{"compound": "Mn7O8", "space_group": "#225", "system": "ion: Li, by: interstitial, directions: 1", "method": "r2SCAN+U (on a learned potential's structures, which DFT didn't relax again where its forces were small, with any size correction from that potential's own relaxations)", "remark": "here with no correction for the supercell's size", "migration energy E_m of Li_i along the easiest route [eV]": 3.13}